With r2SCAN+rVV10, we obtain for SnCsI₃ (R3̄m) a calculated energy gap of 1.61 eV. Calculations on AlF₃ (Cmmm) with DFT (r2SCAN) yield a calculated energy gap of 8.67 eV. In experiments on AlF3 (R-3c), the band gap is 11.0 eV (approximate value). With r2SCAN+rVV10, we obtain for OsKO₃F₃ (R3) a calculated energy gap of 2.99 eV. Calculations on LaCsS₂ (R3̄m) with DD-r2SCANH with spin-orbit coupling yield a calculated energy gap of 4.03 eV.